First-principles data

With LDA, we obtain for orthorhombic RuPd5Pt3 intermetallic (Imm2, orthorhombic) (remark: doubtful: it includes the strain energy of another functional's geometry) a ΔE_mix vs. I4/mmm RuPt8 and I4/mmm RuPd8 of -34.32 meV per atom.